Simulation summary

Crystal & System & Theory & Remark & I$_{IR}$ per cell (E ⊥ surface) [km/mol] \\
\hline
a-SiO$_{2}$ (4.1 OH/nm²) & band of the Si-O stretch of OH bonded to Si (mixed with the antisymmetric Si-O stretch of OH bonded to Si; bend of OH bonded to Si; the higher in wavenumber of 2 such; one mode per cell), cell area 1.5 nm² & r2SCAN+rVV10 & not checked against measurements; one small patch, and a learned potential made the glass & 7.2 \\
W(110)-(2×1)-O with O in threefold hollows at half-monolayer coverage & band of the antisymmetric W-O stretch of O bonded to three W (the lower in wavenumber of 2 such; 8 modes per cell), cell area 1.1 nm² & r2SCAN+rVV10 & not checked against measurements & 4.1 \\
β-Si$_{3}$N$_{4}$(0001) surface terminated with 6.0 NH$_{2}$ and 6.0 NH per nm² & band of the Si-N stretch of NH2 bonded to Si (2 modes per cell) at the reacting site after the step N-H* + Si(nPr)(OMe)3 → N-Si(nPr)(OMe)2* + MeOH, cell area 1.5 nm² & r2SCAN+rVV10 & not checked against measurements; the product may have lower forms & 27 \\
Ge(111), with one H on each top Ge atom & band of the symmetric N-C stretch of CH3 bonded to N (3 modes per cell) at the reacting site after the step Ge-H* + Hf(NMe2)4 → Ge-Hf(NMe2)3* + HNMe2, 1.2 nm² cell & r2SCAN+rVV10 & not checked against measurements; the product may have lower forms & 9.9 \\
(2×1) reconstruction of clean Si(001) & band of the bend of SiH bonded to three Si (2 modes per cell) at the reacting site after the step SbH3(g) → SbH2* + H* (at the two atoms of one dimer (bare Si and bare Si)), cell area 2.4 nm² & r2SCAN+rVV10 & not checked against measurements; the product may have lower forms & 0.5 \\
bare Ir(111) & band of the bend of CH bonded to two C and Ru (the 6th highest in wavenumber of 6 such; 3 modes per cell) at the reacting site after the step RuCp2 → Ru(C5H5)* + C5H5*, 1.0 nm² cell & PBEsol & not checked against measurements; the product may have lower forms & 24 \\
hydroxylated (-111) surface of monoclinic HfO$_{2}$ with 2.3 terminal OH/nm² and 2.3 bridging OH/nm² & band of the C-H stretch of CH3 bonded to C (mixed with the C-H stretch of CH2 bonded to C and Ga; one mode per cell) at the reacting site after the step O-H* + GaEt3 → O-GaEt2* + C2H6, cell area 1.3 nm² & rev-vdW-DF2 & not checked against measurements; the product may have lower forms & 31 \\
amorphous InGaZnO4 with 6.9 OH per nm² & band of the O-H stretch of hydrogen-bonded OH bonded to Ga (one mode per cell) at the reacting site after the step O-H* + Si(OEt)4 → O-Si(OEt)3* + EtOH, 1.2 nm² cell & rev-vdW-DF2 & not checked against measurements; one small patch, and a learned potential made the glass; the product may have lower forms & 47 \\
hydroxylated α-Al2O3(0001), with 15.3 bridging OH per nm² & band of the bend of CH bonded to two C and Ru (mixed with the skeletal bend at CH bonded to two C and Ru; the 5th highest in wavenumber of 7 such; 3 modes per cell) at the reacting site after the step Ru(chd)(CO)3 → Ru(chd)(CO)2* + CO (chd = 1,3-cyclohexadiene), 1.4 nm² cell & r2SCAN+rVV10 & not checked against measurements; the product may have lower forms & 2.3 \\
clean Mo(110) & band of the Si-H stretch of SiH bonded to three Mo (2 modes per cell) at the reacting site after the step Si2H6 → SiH3* + SiH3*, cell area 1.1 nm² & rev-vdW-DF2 & not checked against measurements; the product may have lower forms & 66 \\
bare Ru(0001) & band of the antisymmetric C-H stretch of CH2 bonded to C and Zn (mixed with the antisymmetric C-H stretch of CH3 bonded to C; one mode per cell) at the reacting site after the step ZnEt2 → ZnEt* + Et*, 1.0 nm² cell & rev-vdW-DF2 & not checked against measurements; the product may have lower forms & 0.1 \\